Simulation summary

| compound | space group | case | theory | remark | result |
|---|---|---|---|---|---|
| 4H-SiC | - | Ti-H pair (Ti$_{\mathrm{Si}}$–H$_{\mathrm{i}}$), Si(k) site, total magnetization 0 μ_B (q = +1) and 1 μ_B (q = 0) | r2SCAN + one-dimensional multiphonon theory with HSE06 coupling | one charge is never the lowest (negative U); one vibration describes it poorly; the carrier changes its orbital on the way; from an extrapolated curve; other routes probably dominate; such values missed their lab check badly, and real capture can be far faster | direct multiphonon capture cross-section at 300 K (electron capture at charge +1) 3.8e-14 cm² |
| zinc-blende GaAs | No. 216 | Zn-vacancy pair (Zn$_{\mathrm{Ga}}$–V$_{\mathrm{Ga}}$), net spin moment: 1 μB for charge -1, 0 μB for charge -2 | DD-r2SCAN + one-dimensional multiphonon theory with HSE06 coupling | the same atoms are lower as another defect; the spin is unsure; the pair isn't bound at some charges; from an extrapolated curve; other routes probably dominate; such values missed their lab check badly, and real capture can be far faster | direct multiphonon capture cross-section at 300 K (electron capture at charge -1) 2e-22 cm² |
| o-HfO$_2$ | No. 29 | Al on the Hf site, net spin moment: 2 μB for charge +1, 1 μB for charge 0 | HISS + one-dimensional multiphonon theory with HSE06 coupling | the same atoms are lower as another defect; near or past the s-wave limit, so it only shows fast capture; such values missed their lab check badly, and real capture can be far faster | direct multiphonon capture cross-section at 300 K (hole capture at charge 0) 1.5e-14 cm² |
| cubic InP | No. 216 | Pt on the In site, net spin moment: 3 μB for charge 0, 2 μB for charge -1 | DD-r2SCAN + one-dimensional multiphonon theory with HSE06 coupling | the spin is unsure; from an extrapolated curve; other routes probably dominate; such values missed their lab check badly, and real capture can be far faster | direct multiphonon capture cross-section at 300 K (hole capture at charge -1) 2e-20 cm² |
| HfZrO4 | Pc | Rh on Hf's site, net spin 1 μB at charge -4 and 0 μB at charge -5, in a metastable form at charge -4 | HSE06 + one-dimensional multiphonon theory | it has rearranged away from the named sites; one charge is never the lowest (negative U); the repulsion is overstated; such values missed their lab check badly, and real capture can be far faster | direct multiphonon capture cross-section at 300 K (electron capture at charge -4) 1.8e-21 cm²; direct multiphonon capture cross-section at 150 K (electron capture at charge -4) 2.8e-23 cm²; direct multiphonon capture cross-section at 450 K (electron capture at charge -4) 1.2e-20 cm²; direct multiphonon capture coefficient at 300 K (electron capture at charge -4) 1.5e-14 cm³/s; activation energy of the capture cross-section near 300 K (electron capture at charge -4) 0.13 eV |
| 2H-AlN | - | Cl on the N site, net spin moment: 0 μB for charge +2, 1 μB for charge +1 | r2SCAN + one-dimensional multiphonon theory with HSE06 coupling | from an extrapolated curve; near or past the s-wave limit, so it only shows fast capture; such values missed their lab check badly, and real capture can be far faster | direct multiphonon capture cross-section at 300 K (electron capture at charge +2) 2.6e-12 cm² |
| InGaZnO4 | P2/m | Al on Ga's site next to a vacancy of Zn, with its cations ordered, net spin 1 μB at charge +1 and 0 μB at charge 0 | HISS + one-dimensional multiphonon theory with HSE06 coupling | one charge is never the lowest (negative U); from an extrapolated curve; such values missed their lab check badly, and real capture can be far faster | direct multiphonon capture cross-section at 300 K (hole capture at charge 0) 7.1e-15 cm² |
| wurtzite GaN | No. 186 | Be-Ca pair (Be$_{\mathrm{Ga}}$–Ca$_{\mathrm{Ga}}$), net spin moment: 1 μB for charge +1, 0 μB for charge 0 | HISS + one-dimensional multiphonon theory with HSE06 coupling | the carrier changes its orbital on the way; from an extrapolated curve; such values missed their lab check badly, and real capture can be far faster | direct multiphonon capture cross-section at 300 K (hole capture at charge 0) 2.2e-15 cm² |
| wurtzite ZnO | P63mc | Os on Zn's site, net spin 1 μB at charge +3 and 0 μB at charge +2 | HISS + one-dimensional multiphonon theory with HSE06 coupling | from an extrapolated curve; other routes probably dominate; the repulsion is overstated; such values missed their lab check badly, and real capture can be far faster | direct multiphonon capture cross-section at 300 K (hole capture at charge +2) 9.3e-23 cm² |
| zinc-blende GaP | F-43m | Rh on Ga's site, net spin 3 μB at charge -1 and 2 μB at charge -2 | HISS + one-dimensional multiphonon theory with HSE06 coupling | from an extrapolated curve; such values missed their lab check badly, and real capture can be far faster | direct multiphonon capture cross-section at 300 K (electron capture at charge -1) 6.8e-18 cm² |
| rutile TiO2 | P42/mnm | Tc on Ti's site, net spin 2 μB at charge +1 and 3 μB at charge 0 | HSE06 + one-dimensional multiphonon theory | depends on the cell's size; other routes probably dominate; such values missed their lab check badly, and real capture can be far faster | direct multiphonon capture cross-section at 300 K (electron capture at charge +1) 1.8e-20 cm²; direct multiphonon capture cross-section at 150 K (electron capture at charge +1) 7.9e-21 cm²; direct multiphonon capture cross-section at 450 K (electron capture at charge +1) 4.2e-20 cm²; direct multiphonon capture coefficient at 300 K (electron capture at charge +1) 2.3e-13 cm³/s; activation energy of the capture cross-section near 300 K (electron capture at charge +1) 0.05 eV |
| sapphire (Al$_2$O$_3$) | - | Hf-H pair (Hf$_{\mathrm{Al}}$–H$_{\mathrm{i}}$), net spin moment: 1 μB for charge -1, 0 μB for charge -2, metastable defect configuration for charge -1 | HSE06 + one-dimensional multiphonon theory | such values missed their lab check badly, and real capture can be far faster | direct multiphonon capture cross-section at 300 K (electron capture at charge -1) 6.9e-19 cm²; direct multiphonon capture cross-section at 150 K (electron capture at charge -1) 1.1e-19 cm²; direct multiphonon capture cross-section at 450 K (electron capture at charge -1) 1.7e-18 cm²; direct multiphonon capture coefficient at 300 K (electron capture at charge -1) 1.3e-11 cm³/s; activation energy of the capture cross-section near 300 K (electron capture at charge -1) 0.06 eV |